First-principles data

* β-silicon nitride [P6_3/m], As_i, in the lowest form on its migration path: PBEsol (remark: not checked against measurements) lowest of the three principal elastic dipole components, charge -1, Fermi level pinned to the VBM (positive = lattice dilation) 5.7 eV, intermediate principal value of the force dipole tensor (elastic dipole, positive for dilation of the crystal) in the -1 charge state, E_F at the valence band top 8.6 eV, largest principal elastic dipole component, q = -1, Fermi level referenced to and set at the VBM (positive sign for lattice dilation) 9.4 eV
* OH-terminated amorphous HfO2 (6.7 OH nm⁻²), reaction O-[C3H7Cl2Si]* + Hf(NMe2)4 → O-Hf(NMe2)3* + [C3H7Cl2Si]NMe2* (Hf(NMe2)4 = tetrakis(dimethylamido)hafnium) at a full inhibitor layer of trichloro(propyl)silane (bound by Si(nPr)Cl3 + H* → SiC3H7Cl2* + HCl; 2.5 per nm²), 1.19 nm² cell: ωB97M-V//r²SCAN+rVV10 (remark: not checked against measurements; one patch of a glass that a learned potential made; other bonds change too) energy change of reaction from isolated reactants to adsorbed products -0.44 eV
* reaction MoHCp2* → MoH(Cp)* + (Cp)* on Mo(110): harmonic transition-state theory on r²SCAN+rVV10//rev-vdW-DF2 (remark: the same calculation in rev-vdW-DF2 missed its lab check on barriers; the saddle has no imaginary mode on a rigid slab) log10 of the rate constant of the forward reaction in s⁻¹ at 200 °C 9.8, log10 of the rate constant of the forward reaction in s⁻¹ at 300 °C 10.3, log10 of the rate constant of the forward reaction in s⁻¹ at 400 °C 10.8, log10(k_rev/s⁻¹) at 300 °C, per site at unit coverages 7.5
* reaction Mo((CH3)3CN)2(N(CH3)2)* → Mo((CH3)3CN)2* + N(CH3)2* on Si-terminated tetragonal MoSi2(112): rev-vdW-DF2 (remark: the barrier may be too low, as DFT didn't follow the whole path) Mo–N distance in the transition state, breaking bond 2.98 Å, magnitude of the TS imaginary frequency with the slab atoms held fixed 40 cm-1, net Bader charge of the adsorbate at the transition state -1.10 e, ZPVE correction to the forward barrier height -0.06 eV
* zinc(II) oxide, Ga_Zn, charge +1, no free-carrier scattering, 1e20 defects/cm³, averaged over directions: HSE06 (partly with r²SCAN force constants) + T-matrix and Boltzmann transport (remark: the same calculation in r2SCAN missed its lab check on dopants that give free carriers; the defect's scattering is probably a little low) reduction in lattice thermal conductivity at room temperature 7.6 %, extra thermal resistivity at room temperature 1.5 m K/kW
* cyclo[CH(SiH2)CHCHCHCH] adsorbed on Si/Ti-terminated C54-TiSi2(131) (axes a < b < c): rev-vdW-DF2 (remark: an adsorbate has partly split; some starts fell apart, so it may be short-lived) Si-C bond length of the adsorbed species 2.34 Å, longest intra-adsorbate C-C bond length 1.52 Å
* gaseous LaCp2⁻, singlet, anion of: bis(cyclopentadienyl)lanthanum: ωB97M-V//ωB97X-D3(BJ) (remark: a ground state's spin is unsure; spin-contaminated) relative electronic energy of the triplet (singlet = 0) 0.10 eV
* CCHC(CHC)CHC(ads) → CCHCCHC(ads) + CHC(ads) on Co(0001): rev-vdW-DF2 (remark: this method missed its lab check) activation energy from the adsorbed reactant 1.10 eV
* dissociative electron attachment to gas-phase WSF3 yielding F⁻ and WSF2: B2GP-PLYP-D3(BJ)//ωB97X-D3(BJ) (remark: not checked against measurements) thermodynamic threshold energy at 0 K 1.51 eV
* orthorhombic nickel monosilicide [Pnma], freestanding 2.34 nm (010) film, 14 atomic layers, 300 K, current along [001]: PBEsol on rescaled r²SCAN geometries (remark: not checked against measurements) width-normalised ballistic conductance for a chemical potential shift of -0.2 eV 11.8 G₀/nm, width-normalised ballistic conductance for a chemical potential shift of -0.1 eV 12.4 G₀/nm, width-normalised ballistic conductance for a chemical potential shift of +0.1 eV 12.6 G₀/nm, width-normalised ballistic conductance for a chemical potential shift of +0.2 eV 13.7 G₀/nm
* TiO2 rutile with mixed substitutional and interstitial Sc doping (3 Ti-site Sc and 1 Sc_i per 16 f.u.), lowest arrangement found, stress-free, space group P1: r²SCAN+rVV10 (remark: not checked against measurements; the rutile cell can't hold a distortion that may lower it) computed electronic band gap 2.77 eV
* 180° ferroelectric domain wall on (100) in tetragonal Pb0.500Sr0.500TiO3, one random arrangement of 180 sites: r²SCAN+rVV10 a-axis length of the single-domain crystal 3.900 Å, single-domain lattice constant c 3.982 Å
* hydroxylated (-111) face of monoclinic-phase ZrO2 with bridge-bonded OH at an areal density of 4.5 nm⁻², band of the antisymmetric Mo-O stretch of O bonded to Mo and Zr (2 modes per cell) at the reacting site after the step O-H* + MoO2Cl2 → O-MoO2Cl* + HCl, 1.3 nm² cell: r²SCAN+rVV10 (remark: the product may have lower forms) average bond length for the stretching mode 1.773 Å, Cartesian IFC between the bonded atoms in the bond direction 31.4 eV/Å²
* AsO2 + I⁺ dissociation channel of isolated AsO2I⁺: ωB97M-V//ωB97X-D3(BJ) (remark: not checked against measurements) fragmentation energy at 0 K 0.90 eV
* amorphous In-Ga-Zn oxide (In:Ga:Zn = 1:1:2), O atom (neighbours Ga at 1.79 Å (which has 3 O), Zn at 1.96 Å (4 O), Zn at 2.00 Å (4 O); 2.65 Å from the defect) at an O vacancy (charge +1; the missing O was bonded to 2 Ga and 1 Zn; nearest metals Ga at 1.6 Å, Ga at 2.0 Å, Zn at 2.3 Å, Zn at 3.5 Å and Ga at 3.6 Å): HSE06 on r²SCAN geometries (remark: a learned potential made the glass; this form is never the stable one in HSE06) l = 0 component of the spin population in the atom's PAW augmentation sphere 0.004 electrons, spin-up minus spin-down p occupancy of the atom's PAW sphere 0.063 electrons
* OH-terminated α-cristobalite SiO2(101), 4.9 single SiOH/nm², reaction O-Hf(C5H5)(NMe2)2* + O3 → O-Hf(NMe2)2(C5H5O3)* (oxidant's insertion; following O-H* + HfCp(NMe2)3 → O-Hf(C5H5)(NMe2)2* + HNMe2; the grafted Hf is bonded to one O of the surface), 1.63 nm² cell: r²SCAN+rVV10 difference in zero-point energy between the transition state and the separated reactants 0.03 eV, zero-point vibrational energy (ZPVE) correction to the reaction energy of the product relative to the separated reactants 0.11 eV